Computed values

When Cu3AuAg2In4Sn2 (No. 42) is calculated with PET-OMAD-S (machine-learned potential), the compression modulus is 76 GPa.